CuAgYMg (F4̄3m), neutral vacant silver site, 32-atom supercell, elemental reference states / LDA (remark: doubtful: it includes the strain energy of another functional's geometry) / formation energy: 1.1 eV